Calculated properties

Calculations on HfTe₆VZr (P3m1) (uniaxial strain ∥ [1-100]: +1.5%) with DFT (LDA) yield a net magnetization of 0.1 μ_B/atom.
With DFT-PBEsol, we obtain for Co2Ni (Cm) (+2% uniaxial strain along [001]) a net magnetization of 1.3 μ_B/atom.